Relaxed structures from a DFT study of the reaction Si-O + H2 → Si-H + H-O of one molecule with one Si-O bond in amorphous La2Si2O7

They can include metastable forms, forms that only their symmetry keeps from distorting, and reference structures, such as a clean host or a free molecule. Many lattices were held, and may come from another functional. Learned potentials proposed many of the starting structures, and made any amorphous part.

A cell of the film after the reaction (2 H, 20 La, 70 O and 20 Si atoms), relaxed in r2SCAN+rVV10:
112
Lattice="11.8269 -0.1896 -0.4347 -0.1991 11.0832 0.3887 -0.4164 0.3654 11.9932" pbc="T T T"
La 5.834 4.321 0.105
O 10.542 5.882 0.509
O 5.219 10.895 0.632
O 3.492 3.774 0.786
O 0.681 4.075 0.778
H 4.494 10.259 0.786
O 4.754 6.636 0.986
La 7.674 10.058 1.243
La 11.582 1.131 1.257
O 1.798 0.095 1.642
Si 2.112 3.974 1.604
O 9.781 8.437 1.65
O 8.631 1.028 1.772
O 6.394 2.639 1.758
La 4.022 1.468 1.915
O 7.05 7.761 1.865
O 1.104 8.479 1.851
La 8.818 6.155 2.202
O 1.865 2.499 2.279
Si 5.766 6.879 2.264
O 3.549 9.686 2.388
Si 7.79 2.191 2.511
O 8.858 3.522 2.636
O 6.288 5.383 2.605
Si 1.868 9.705 2.596
O 2.104 5.044 2.81
O 6.04 10.122 2.921
O 11.054 10.393 3.01
Si 10.135 9.036 3.121
O 11.299 2.425 3.256
O 10.791 5.12 3.379
O 4.899 7.656 3.397
Si 4.76 9.281 3.42
Si 10.237 3.59 3.605
La 1.049 6.908 3.753
O 8.775 9.58 3.821
O 4.118 2.339 3.905
O 7.351 1.859 4.051
O 10.901 7.941 4.073
O 1.706 9.373 4.181
La 1.942 3.11 4.616
La 5.771 3.933 4.598
O 8.393 6.468 4.654
O 4.612 9.802 4.933
La 7.012 10.591 5.1
O 9.797 3.564 5.16
O 3.618 4.574 5.473
La 10.852 10.438 5.548
O 2.73 7.106 5.704
O 1.077 5.169 5.785
La 10.441 5.722 5.944
O 6.065 6.052 5.961
Si 7.501 6.833 5.966
Si 2.601 5.584 6.245
La 2.812 9.409 6.266
O 11.482 1.421 6.435
O 7.157 8.399 6.367
O 8.89 11.052 6.376
O 7.077 3.379 6.596
O 2.184 2.392 6.843
La 9.191 2.089 6.896
O 8.437 6.274 7.231
O 1.135 10.809 7.214
O 6.713 0.141 7.253
O 10.357 8.912 7.253
Si 1.142 1.263 7.391
O 3.79 11.1 7.636
O 2.988 5.44 7.842
Si 5.32 0.599 7.883
O 5.188 2.276 7.986
O 10.308 4.079 7.963
La 5.067 6.861 7.969
Si 6.445 3.351 8.06
O -0.101 6.921 8.199
La 8.266 9.533 8.327
Si 11.051 8.048 8.427
O 3.22 8.339 8.392
O 9.589 0.365 8.805
O 6.007 4.733 8.753
O 1.565 1.255 8.967
O 7.665 2.698 9.018
La 2.961 3.193 8.984
Si 11.289 3.793 9.214
O 6.888 7.7 9.312
La 8.402 5.633 9.518
O 9.842 7.717 9.498
O 1.014 4.405 9.579
O 11.248 2.24 9.68
La 1.805 6.772 9.663
O 0.383 8.985 9.743
La 2.476 10.245 9.678
O 4.933 11.263 9.862
Si 10.288 0.988 10.097
O 10.528 4.699 10.399
O 4.2 6.413 10.486
Si 7.747 2.439 10.684
H 3.374 0.87 10.83
Si 5.002 1.122 10.841
O 4.666 2.733 10.79
Si 6.95 8.035 10.931
O 6.707 1.269 11.079
O 9.194 1.794 11.057
O 8.033 9.211 11.154
O 7.544 3.903 11.28
O 2.837 8.556 11.302
O 5.477 8.655 11.321
Si 4.161 7.699 11.509
O 10.792 11.071 11.535
O 7.235 6.574 11.592
O 0.428 6.805 11.576
La 10.822 8.633 11.649
Si 11.259 5.481 11.665

A cell of the film with the gas or its products, at a minimum along the reaction's path (2 H, 20 La, 70 O and 20 Si atoms), relaxed in r2SCAN+rVV10:
112
Lattice="11.8269 -0.1896 -0.4347 -0.1991 11.0832 0.3887 -0.4164 0.3654 11.9932" pbc="T T T"
La 5.728 4.321 0.18
O 10.255 5.616 0.389
O 5.186 10.967 0.733
O 0.57 3.907 0.771
O 4.737 6.607 0.917
Si 2.195 4.242 1.16
La 11.222 1.081 1.294
La 7.404 9.935 1.395
O 8.634 0.984 1.693
O 6.43 2.613 1.805
O 2.755 2.873 1.833
O 9.711 8.199 1.755
O 6.913 7.712 2.034
La 4.248 1.099 2.119
O 1.613 0.4 2.249
La 8.692 6.042 2.214
O 0.936 8.766 2.158
Si 5.606 6.823 2.285
O 2.037 5.291 2.41
Si 7.828 2.127 2.525
O 8.909 3.447 2.634
O 6.117 5.309 2.583
O 10.741 10.327 3.02
O 11.431 2.538 3.104
Si 1.497 9.949 3.132
O 5.718 10.122 3.144
Si 9.904 8.924 3.204
O 10.767 5.17 3.333
O 4.617 7.556 3.33
O 3.194 9.791 3.254
Si 10.312 3.612 3.564
La 0.962 6.877 3.722
O 8.452 9.452 3.716
Si 4.602 9.12 3.756
O 7.448 1.721 4.054
O 4.326 2.222 4.056
La 2.1 3.089 4.231
O 10.664 7.927 4.248
La 5.81 3.898 4.635
O 8.316 6.251 4.728
O 1.108 9.572 4.665
O 9.9 3.504 5.115
O 3.586 4.721 5.214
La 6.966 10.475 5.264
O 4.8 9.253 5.351
O 2.533 7.181 5.649
La 10.94 10.254 5.629
O 1.881 1.321 5.702
O 1.073 5.076 5.709
La 10.48 5.66 6.011
Si 2.571 5.623 6.131
O 6.031 6.003 6.091
Si 7.513 6.697 6.075
La 2.727 9.532 6.347
O 8.886 10.923 6.418
O 7.286 8.282 6.477
O 11.464 1.287 6.552
O 7.014 3.268 6.636
H 3.672 3.172 6.658
La 9.245 2.025 6.844
H 3.537 2.437 6.754
Si 1.202 1.124 7.155
O 8.45 6.098 7.323
O 10.38 8.794 7.365
O 3.04 5.473 7.715
O 1 10.546 7.731
O 3.821 11.109 7.738
O 10.424 3.926 7.837
La 5.017 6.997 7.98
O 6.494 11.075 7.97
Si 5.297 0.542 8.129
Si 6.494 3.349 8.138
O 5.332 2.2 8.328
O -0.116 6.805 8.379
La 8.319 9.495 8.421
O 1.993 1.674 8.479
O 3.063 8.424 8.461
Si 11.039 7.945 8.568
O 5.923 4.697 8.815
O 9.558 0.392 8.87
O 7.839 2.876 9.049
Si 11.361 3.705 9.119
La 3.143 3.475 9.215
O 6.89 7.715 9.402
O 1.052 4.399 9.488
O 11.42 2.144 9.614
O 9.79 7.664 9.613
La 8.364 5.634 9.65
La 2.314 10.247 9.722
La 1.789 6.709 9.903
O 0.319 8.873 9.961
Si 10.367 0.995 10.097
O 4.651 11.283 10.105
O 10.539 4.596 10.281
O 4.319 6.591 10.369
Si 7.876 2.505 10.687
O 6.874 1.253 10.93
Si 5.242 1.111 11.034
Si 6.931 8.033 11.018
O 9.349 1.93 11.064
O 4.479 2.546 11.072
O 2.815 8.568 11.338
O 8.058 9.149 11.326
O 7.472 3.881 11.371
O 5.504 8.753 11.428
Si 4.186 7.778 11.491
O 10.823 11.055 11.553
Si 11.112 5.314 11.67
O 7.094 6.557 11.694
O 2.689 4.912 11.837
O 0.265 6.736 11.761
La 10.728 8.575 11.774

A cell of the film with the gas or its products, at a minimum along the reaction's path (2 H, 20 La, 70 O and 20 Si atoms), relaxed in r2SCAN+rVV10:
112
Lattice="11.8269 -0.1896 -0.4347 -0.1991 11.0832 0.3887 -0.4164 0.3654 11.9932" pbc="T T T"
La 5.76 4.354 0.2
O 10.209 5.728 0.383
O 5.121 10.961 0.721
O 0.457 3.988 0.814
O 4.719 6.635 0.965
Si 2.098 4.18 1.208
La 11.321 1.126 1.286
La 7.427 9.981 1.382
O 8.67 1.015 1.691
O 6.457 2.634 1.734
O 9.663 8.332 1.704
O 2.388 2.706 1.819
La 4.11 1.107 2.008
O 6.925 7.748 2.015
O 0.909 8.666 2.148
O 1.604 0.286 2.189
La 8.716 6.123 2.267
Si 5.631 6.854 2.306
Si 7.837 2.162 2.49
O 2.06 5.199 2.497
O 8.906 3.494 2.618
O 6.153 5.344 2.605
O 11.397 2.523 3.148
O 3.21 9.742 3.113
Si 1.513 9.851 3.089
O 5.739 10.156 3.112
O 10.796 10.365 3.058
Si 9.924 8.984 3.177
O 10.781 5.169 3.349
O 4.688 7.578 3.397
Si 10.289 3.62 3.573
Si 4.612 9.168 3.721
O 8.482 9.504 3.724
O 4.265 2.386 3.814
La 0.975 6.842 3.772
O 7.437 1.774 4.02
O 10.652 7.904 4.161
La 2.056 3.102 4.267
La 5.804 3.911 4.64
O 1.174 9.469 4.636
O 8.298 6.293 4.734
O 9.861 3.535 5.124
La 6.972 10.524 5.228
O 4.748 9.399 5.31
H 5.032 1.357 5.367
O 3.587 4.513 5.485
La 10.936 10.291 5.628
O 2.651 7.082 5.701
O 2.057 1.371 5.759
O 1.058 5.086 5.757
H 5.598 1.344 5.868
La 10.438 5.682 6.021
O 6.004 6.038 6.084
Si 7.478 6.745 6.07
Si 2.566 5.544 6.241
O 7.253 8.333 6.447
La 2.718 9.429 6.394
O 8.893 10.966 6.414
O 11.533 1.33 6.479
O 7.041 3.312 6.637
La 9.258 2.044 6.86
Si 1.267 1.139 7.145
O 8.415 6.155 7.321
O 10.357 8.807 7.333
O 1.007 10.56 7.701
O 2.971 5.464 7.846
O 3.803 10.962 7.824
O 10.382 3.963 7.861
La 4.977 6.947 8.015
O 6.486 11.143 8.003
Si 5.255 0.56 8.121
Si 6.441 3.341 8.112
O 5.198 2.244 8.181
O -0.137 6.829 8.366
La 8.284 9.515 8.404
O 2.011 1.666 8.507
Si 11.015 7.971 8.548
O 3.021 8.364 8.509
O 5.89 4.689 8.814
O 9.586 0.384 8.854
O 7.746 2.808 9.04
Si 11.319 3.744 9.147
La 3.107 3.478 9.285
O 6.841 7.733 9.382
O 1.012 4.423 9.538
O 11.391 2.178 9.615
La 8.325 5.662 9.638
O 9.762 7.692 9.59
O 4.84 0.287 9.721
La 2.317 10.246 9.739
La 1.754 6.726 9.916
O 0.292 8.904 9.94
Si 10.358 1.008 10.094
O 10.487 4.645 10.293
O 4.277 6.565 10.425
Si 7.855 2.511 10.686
O 6.856 1.273 11.008
O 9.329 1.934 11.044
Si 6.888 8.063 10.998
Si 5.226 1.141 11.064
O 4.475 2.58 11.111
O 7.486 3.915 11.333
O 8.007 9.192 11.275
O 2.78 8.566 11.366
O 5.456 8.764 11.414
Si 4.151 7.777 11.524
O 10.833 11.085 11.552
Si 11.05 5.389 11.674
O 7.065 6.587 11.672
O 0.237 6.778 11.766
La 10.702 8.61 11.755
O 2.668 4.824 11.94

A cell of the film with the gas or its products, at a minimum along the reaction's path (2 H, 20 La, 70 O and 20 Si atoms), relaxed in r2SCAN+rVV10:
112
Lattice="11.8269 -0.1896 -0.4347 -0.1991 11.0832 0.3887 -0.4164 0.3654 11.9932" pbc="T T T"
La 5.812 4.328 0.252
O 10.435 5.816 0.507
O 3.441 3.727 0.739
O 0.631 4.043 0.875
O 4.733 6.621 1.077
La 11.553 1.061 1.394
La 7.766 9.971 1.423
Si 2.104 3.91 1.634
O 6.402 2.607 1.786
O 9.848 8.337 1.815
O 8.645 1 1.925
O 7.033 7.734 1.913
O 1.075 8.359 1.91
La 3.939 1.242 1.953
O 1.454 11.044 2.136
O 1.858 2.429 2.296
La 8.786 6.11 2.25
Si 5.745 6.879 2.353
O 3.451 9.667 2.523
Si 7.772 2.189 2.587
O 8.843 3.517 2.716
O 6.239 5.373 2.703
Si 1.794 9.585 2.699
O 5.905 10.259 2.849
O 2.131 4.959 2.869
O 10.943 10.35 3.213
O 11.287 2.433 3.329
Si 10.08 8.957 3.318
O 10.773 5.125 3.429
O 4.932 7.709 3.476
Si 4.724 9.327 3.47
Si 10.225 3.596 3.679
La 1.025 6.826 3.837
O 8.599 9.445 3.781
O 4.106 2.327 3.972
O 7.296 1.897 4.126
O 10.842 7.923 4.324
O 1.628 9.131 4.253
H 2.85 0.766 4.747
La 1.879 3.045 4.651
La 5.714 3.873 4.695
O 8.353 6.443 4.714
O 1.892 0.643 4.913
O 4.603 9.853 4.989
La 7.05 10.634 5.119
O 9.823 3.572 5.24
O 3.566 4.443 5.708
La 11.129 10.574 5.654
O 2.798 7.086 5.784
O 9.225 0.061 5.902
O 1.065 5.173 5.897
La 10.412 5.777 6.018
O 6.03 6.077 6.044
Si 7.468 6.853 6.016
Si 2.593 5.586 6.342
La 2.746 9.471 6.344
O 7.138 8.438 6.382
O 7.204 3.444 6.692
O -0.084 1.741 7.037
La 9.245 2.099 6.976
H 2.344 2.198 6.961
O 6.762 0.247 7.258
O 8.42 6.367 7.304
O 10.426 9.079 7.366
Si 1.338 1.26 7.628
O 3.843 11.142 7.639
O 1.19 10.727 7.801
Si 5.347 0.717 7.85
O 5.171 2.395 7.877
O 10.297 4.127 8.008
O 2.969 5.545 7.951
La 5.049 6.946 8.02
Si 6.474 3.404 8.109
O -0.104 7.036 8.244
La 8.284 9.537 8.314
Si 11.076 8.157 8.519
O 3.239 8.447 8.521
O 6.026 4.79 8.792
O 9.525 0.356 8.878
O 1.913 1.492 9.145
O 7.571 2.645 9.141
La 3.122 3.472 9.149
Si 11.283 3.782 9.243
O 6.877 7.778 9.372
O 5.162 0.406 9.475
O 9.825 7.787 9.54
O 11.224 2.198 9.618
O 1.001 4.421 9.625
La 8.395 5.698 9.604
La 1.749 6.838 9.753
O 0.391 9.003 9.928
La 2.619 10.277 9.918
Si 10.263 0.982 10.149
O 10.5 4.631 10.451
O 4.163 6.367 10.568
O 4.772 2.839 10.675
Si 7.751 2.462 10.804
Si 5.144 1.269 10.88
Si 6.888 8.068 11.001
O 9.208 1.825 11.123
O 6.731 1.27 11.337
O 7.986 9.21 11.307
O 7.541 3.925 11.382
O 2.755 8.455 11.394
O 5.39 8.664 11.356
O 7.151 6.586 11.628
Si 4.115 7.656 11.591
O 10.761 11.068 11.591
Si 11.202 5.421 11.726
O 0.364 6.756 11.65
La 10.821 8.603 11.736
O 4.095 0.536 11.808

A cell of the film after the reaction (2 H, 20 La, 70 O and 20 Si atoms), relaxed in r2SCAN+rVV10:
112
Lattice="11.8269 -0.1896 -0.4347 -0.1991 11.0832 0.3887 -0.4164 0.3654 11.9932" pbc="T T T"
La 5.817 4.334 0.241
O 10.473 5.815 0.545
O 3.459 3.715 0.731
O 0.654 4.031 0.878
O 4.731 6.636 1.077
La 11.548 1.07 1.4
La 7.801 9.982 1.41
Si 2.127 3.886 1.636
O 6.429 2.596 1.759
O 1.093 8.332 1.84
O 9.853 8.347 1.814
O 8.685 1.013 1.914
O 7.051 7.748 1.884
La 4.014 1.239 1.975
La 8.797 6.113 2.249
O 1.889 2.398 2.29
Si 5.77 6.888 2.331
O 1.497 11.029 2.259
O 3.51 9.587 2.4
Si 7.794 2.192 2.576
Si 1.866 9.514 2.624
O 8.854 3.526 2.719
O 6.272 5.382 2.67
O 5.928 10.267 2.812
O 2.156 4.931 2.875
O 10.959 10.355 3.209
O 11.313 2.467 3.302
Si 10.101 8.962 3.315
O 10.765 5.145 3.45
Si 4.748 9.317 3.417
O 4.99 7.706 3.486
Si 10.24 3.604 3.682
La 1.041 6.784 3.832
O 8.63 9.462 3.806
H 1.573 0.216 3.901
O 4.165 2.425 3.913
O 7.306 1.892 4.109
O 1.727 9.06 4.179
O 10.873 7.933 4.321
La 1.979 2.97 4.647
La 5.752 3.92 4.689
O 8.351 6.46 4.709
O 1.633 0.545 4.818
O 4.584 9.888 4.915
La 7.027 10.636 5.118
O 9.829 3.561 5.241
O 3.592 4.428 5.74
La 11.028 10.549 5.685
O 2.804 7.08 5.803
O 1.08 5.144 5.875
O 9.149 0.063 5.952
La 10.409 5.773 6.014
O 6.032 6.088 6.036
Si 7.468 6.869 6.014
Si 2.596 5.572 6.343
La 2.735 9.537 6.286
O 7.121 8.449 6.384
O 7.188 3.453 6.699
H 2.271 2.121 6.918
La 9.219 2.109 6.996
O -0.17 1.717 7.106
O 6.729 0.248 7.259
O 8.421 6.373 7.294
O 10.364 9.054 7.388
O 3.814 11.161 7.633
Si 1.264 1.243 7.652
Si 5.319 0.728 7.848
O 1.154 10.723 7.775
O 5.147 2.405 7.878
O 10.269 4.135 8.035
O 2.952 5.534 7.961
La 5.021 6.955 7.999
Si 6.451 3.411 8.113
O -0.128 7.028 8.242
La 8.242 9.551 8.34
Si 11.04 8.138 8.527
O 3.223 8.465 8.49
O 6.015 4.8 8.792
O 9.521 0.348 8.899
O 1.885 1.489 9.142
O 7.551 2.642 9.139
La 3.098 3.472 9.166
Si 11.264 3.784 9.262
O 6.853 7.77 9.364
O 5.138 0.408 9.471
O 11.216 2.2 9.639
O 0.981 4.424 9.629
La 8.384 5.688 9.586
O 9.805 7.756 9.56
La 1.737 6.845 9.734
O 0.36 9.001 9.92
La 2.609 10.269 9.887
Si 10.26 0.98 10.166
O 10.486 4.62 10.48
O 4.147 6.368 10.567
O 4.779 2.849 10.659
Si 7.739 2.458 10.802
Si 5.13 1.277 10.873
Si 6.877 8.064 10.993
O 9.192 1.817 11.129
O 6.718 1.264 11.331
O 5.381 8.663 11.347
O 7.973 9.214 11.285
O 7.538 3.924 11.375
O 2.745 8.461 11.378
O 7.155 6.585 11.622
O 0.366 6.742 11.632
Si 4.102 7.66 11.586
O 10.765 11.075 11.615
Si 11.217 5.411 11.738
La 10.811 8.587 11.723
O 4.071 0.565 11.803

A cell of the film after the gas was taken out (20 La, 70 O and 20 Si atoms), relaxed in r2SCAN+rVV10:
110
Lattice="11.8269 -0.1896 -0.4347 -0.1991 11.0832 0.3887 -0.4164 0.3654 11.9932" pbc="T T T"
La 5.761 4.331 0.176
O 10.278 5.658 0.444
O 5.1 10.954 0.676
O 0.565 3.93 0.812
O 4.747 6.601 0.926
Si 2.199 4.233 1.181
La 11.23 1.086 1.301
La 7.409 9.939 1.374
O 8.659 0.985 1.703
O 9.681 8.274 1.73
O 6.453 2.604 1.77
O 2.722 2.841 1.831
O 6.922 7.715 2.023
La 4.231 1.085 2.096
O 0.914 8.742 2.161
O 1.604 0.378 2.265
La 8.715 6.077 2.255
Si 5.623 6.82 2.29
O 2.081 5.272 2.448
Si 7.842 2.135 2.515
O 8.923 3.455 2.634
O 6.136 5.309 2.595
O 11.433 2.527 3.125
Si 1.497 9.921 3.126
O 5.718 10.132 3.104
O 10.759 10.346 3.062
Si 9.903 8.952 3.198
O 3.193 9.766 3.2
O 4.641 7.556 3.339
O 10.782 5.163 3.361
Si 10.318 3.605 3.579
La 0.977 6.855 3.749
Si 4.605 9.13 3.727
O 8.448 9.471 3.711
O 7.447 1.742 4.045
O 4.349 2.212 4.021
La 2.112 3.061 4.247
O 10.65 7.911 4.208
La 5.812 3.873 4.648
O 8.317 6.27 4.728
O 1.132 9.519 4.663
O 9.901 3.499 5.13
La 6.964 10.504 5.24
O 4.792 9.299 5.318
O 3.589 4.531 5.43
La 10.953 10.269 5.639
O 1.962 1.366 5.747
O 1.064 5.075 5.734
O 2.625 7.094 5.661
La 10.463 5.658 6.021
O 6.021 6.024 6.075
Si 7.499 6.724 6.063
Si 2.569 5.553 6.202
La 2.733 9.452 6.359
O 8.897 10.932 6.404
O 7.275 8.31 6.456
O 11.503 1.295 6.558
O 7.073 3.318 6.622
La 9.248 2.015 6.86
Si 1.245 1.126 7.169
O 8.437 6.135 7.315
O 10.372 8.81 7.367
O 1.026 10.545 7.718
O 3.828 11.008 7.73
O 2.993 5.475 7.803
O 10.354 3.95 7.897
O 6.504 11.181 7.906
Si 5.274 0.591 8.042
La 5.005 6.964 7.989
O 5.196 2.268 8.101
Si 6.455 3.35 8.089
O -0.122 6.82 8.371
La 8.3 9.504 8.4
O 2.032 1.656 8.503
O 3.051 8.385 8.481
Si 11.036 7.959 8.567
O 5.917 4.696 8.796
O 9.571 0.374 8.867
O 7.734 2.783 9.035
La 3.124 3.485 9.238
Si 11.33 3.715 9.153
O 6.878 7.719 9.38
O 1.018 4.404 9.5
O 11.409 2.147 9.618
La 8.366 5.632 9.619
O 9.784 7.668 9.608
O 4.885 0.292 9.65
La 2.351 10.235 9.72
La 1.777 6.708 9.915
O 0.318 8.885 9.959
Si 10.363 0.991 10.1
O 10.522 4.602 10.329
O 4.321 6.572 10.383
Si 7.854 2.489 10.68
Si 5.238 1.127 11.02
O 6.875 1.238 11.011
O 9.335 1.93 11.042
O 4.526 2.587 11.037
Si 6.929 8.036 10.997
O 7.486 3.89 11.333
O 2.817 8.557 11.346
O 8.044 9.166 11.293
O 5.499 8.749 11.416
Si 4.187 7.765 11.497
O 10.818 11.064 11.567
Si 11.111 5.334 11.705
O 7.109 6.562 11.672
O 0.266 6.746 11.773
La 10.722 8.582 11.772
O 2.685 4.899 11.853

A cell of the film with the gas or its products, at a minimum along the reaction's path (2 H, 20 La, 70 O and 20 Si atoms), relaxed in r2SCAN+rVV10:
112
Lattice="11.8269 -0.1896 -0.4347 -0.1991 11.0832 0.3887 -0.4164 0.3654 11.9932" pbc="T T T"
Si 11.698 5.115 -0.226
La 5.862 4.364 0.195
O 10.598 5.889 0.653
O 3.546 3.75 0.804
O 0.731 4.079 0.859
O 4.826 6.634 1.088
La 11.602 1.157 1.348
La 7.769 10.063 1.292
O 9.796 8.594 1.58
Si 2.186 3.949 1.651
O 1.738 0.071 1.814
O 6.48 2.675 1.798
O 8.72 1.053 1.862
La 4.032 1.3 1.939
O 7.138 7.795 1.894
O 1.074 8.457 1.967
O 1.928 2.477 2.324
Si 5.866 6.921 2.337
La 8.941 6.23 2.385
O 3.463 9.647 2.492
Si 7.861 2.226 2.568
O 8.948 3.538 2.731
O 6.389 5.435 2.712
Si 1.818 9.675 2.742
O 5.918 10.32 2.738
O 2.193 5.023 2.863
Si 10.128 9.077 3.103
O 11.053 10.416 3.14
O 11.376 2.389 3.377
O 5.041 7.759 3.45
Si 4.775 9.364 3.391
O 10.884 5.081 3.511
Si 10.314 3.558 3.717
La 1.057 6.848 3.808
O 8.713 9.551 3.75
O 10.793 7.824 3.896
O 4.186 2.347 3.963
O 7.399 1.896 4.107
O 1.649 9.318 4.323
La 2.075 3.101 4.664
La 5.84 3.918 4.659
O 8.462 6.441 4.774
O 4.677 9.921 4.901
La 7.052 10.631 5.072
O 9.877 3.515 5.272
O 3.703 4.545 5.601
La 10.925 10.475 5.629
O 1.185 5.289 5.835
O 3.029 7.136 5.836
O 6.122 6.071 6.039
Si 7.543 6.869 6.049
H 0.534 8.307 6.025
La 10.458 5.664 6.088
Si 2.718 5.63 6.307
La 2.928 9.459 6.345
O 7.182 8.449 6.368
O 8.911 11.05 6.372
O 11.472 1.331 6.703
O 7.225 3.476 6.69
H 0.619 7.975 6.697
O 2.108 2.437 6.928
La 9.193 2.047 7.003
O 6.758 0.273 7.234
O 1.207 10.854 7.181
O 8.487 6.39 7.339
O 10.398 8.968 7.346
Si 1.187 1.224 7.521
O 3.842 11.154 7.697
Si 5.361 0.756 7.843
O 5.188 2.43 7.843
O 3.018 5.491 7.928
La 5.074 6.899 8.001
Si 6.489 3.429 8.105
O 10.262 4.095 8.077
La 8.268 9.556 8.347
O -0.152 6.929 8.358
Si 11.07 8.116 8.542
O 3.262 8.438 8.542
O 6.114 4.824 8.803
O 9.581 0.358 8.891
La 2.962 3.296 8.957
O 1.72 1.187 9.071
O 7.56 2.617 9.13
Si 11.273 3.812 9.309
O 6.843 7.792 9.327
O 5.207 0.453 9.47
O 0.991 4.434 9.632
La 8.415 5.726 9.619
O 9.847 7.825 9.611
O 11.247 2.247 9.744
La 1.812 6.812 9.744
O 0.442 9.03 9.826
La 2.712 10.267 9.96
Si 10.295 0.99 10.168
O 10.522 4.699 10.516
O 4.713 2.896 10.601
O 4.206 6.396 10.585
Si 5.11 1.349 10.846
Si 7.754 2.475 10.79
Si 6.88 8.123 10.947
O 9.176 1.775 11.124
O 7.918 9.338 11.15
O 7.591 3.954 11.344
O 6.678 1.358 11.368
O 2.761 8.444 11.44
O 5.386 8.708 11.351
O 7.206 6.659 11.587
O 0.428 6.804 11.641
Si 4.14 7.671 11.614
O 10.82 11.102 11.614
O 4.046 0.585 11.74
La 10.916 8.67 11.708

A cell of the film with the gas or its products, at a minimum along the reaction's path (2 H, 20 La, 70 O and 20 Si atoms), relaxed in r2SCAN+rVV10:
112
Lattice="11.8269 -0.1896 -0.4347 -0.1991 11.0832 0.3887 -0.4164 0.3654 11.9932" pbc="T T T"
O 5.243 -0.052 0.132
La 5.909 4.261 0.188
O 10.53 5.813 0.472
O 3.533 3.619 0.782
O 0.757 4.093 0.79
O 4.8 6.501 1.005
La 11.578 1.07 1.242
La 7.518 9.951 1.262
O 9.631 8.468 1.5
Si 2.175 3.879 1.63
O 8.649 0.897 1.745
O 6.446 2.534 1.719
La 3.984 1.226 1.794
O 1.027 8.396 1.849
O 7.048 7.677 1.912
O 1.539 11.077 2.101
O 1.833 2.422 2.306
La 8.916 6.111 2.271
Si 5.78 6.78 2.303
Si 7.822 2.075 2.486
O 8.905 3.389 2.611
O 6.331 5.289 2.632
O 3.415 9.564 2.556
Si 1.745 9.594 2.686
O 2.244 4.939 2.841
O 11.041 10.252 2.891
Si 10.067 8.942 2.998
O 5.887 10.055 2.984
O 10.884 4.906 3.337
O 11.227 2.145 3.371
O 4.874 7.53 3.415
Si 4.654 9.144 3.513
Si 10.254 3.424 3.616
La 1.07 6.745 3.73
O 10.749 7.653 3.73
O 8.783 9.531 3.816
O 4.152 2.194 3.891
O 7.366 1.757 4.025
O 1.531 9.189 4.252
La 5.775 3.818 4.564
La 2.078 2.868 4.685
O 8.443 6.354 4.662
O 4.524 9.571 5.071
La 6.911 10.516 5.128
O 9.769 3.496 5.157
La 10.716 10.67 5.302
O 3.644 4.45 5.531
O 2.751 7.052 5.722
O 1.469 0.426 5.783
O 1.111 5.069 5.774
La 10.501 5.62 5.93
O 6.102 6.005 5.946
Si 7.55 6.755 5.961
Si 2.622 5.516 6.239
O 7.239 8.336 6.332
La 2.637 9.437 6.345
O 8.765 11.078 6.362
O 11.37 1.379 6.504
O 7.068 3.351 6.582
La 9.154 2.09 6.916
Si 1.098 1.228 7.181
O 8.496 6.21 7.226
O 10.552 9.186 7.182
O 2.049 2.51 7.329
O 6.333 11.123 7.633
O 3.015 5.476 7.839
O 3.594 11.139 7.835
Si 5.208 0.62 7.919
O 10.392 4.057 7.936
La 5.048 6.892 7.87
O 5.181 2.297 7.969
Si 6.446 3.366 8.049
O -0.07 7.068 8.061
H 1.166 0.265 8.308
Si 11.14 8.213 8.326
La 8.297 9.549 8.282
O 3.246 8.409 8.447
O 6.008 4.749 8.731
O 9.536 0.408 8.82
O 7.695 2.742 9.013
La 3.137 3.376 9.186
Si 11.372 3.758 9.181
O 6.878 7.694 9.226
O 9.89 7.862 9.361
La 8.431 5.673 9.518
O 5.133 0.306 9.554
O 1.062 4.46 9.628
La 1.782 6.811 9.598
O 0.491 9.051 9.705
O -0.365 2.328 9.934
Si 10.391 0.993 10.026
La 2.673 10.228 10.05
O 2.336 1.41 10.367
H 1.372 1.548 10.426
O 10.551 4.572 10.396
O 4.145 6.245 10.501
Si 7.941 2.501 10.665
O 4.873 2.705 10.795
Si 6.883 8.029 10.844
Si 5.383 1.185 10.926
O 9.442 1.966 10.988
O 7.023 1.221 11.074
O 7.899 9.257 11.07
O 5.372 8.554 11.247
O 7.646 3.923 11.297
O 2.765 8.338 11.379
O 10.89 11.061 11.444
O 7.225 6.584 11.511
O 0.337 6.798 11.474
Si 4.125 7.521 11.527
Si 11.27 5.424 11.635
La 10.81 8.599 11.621
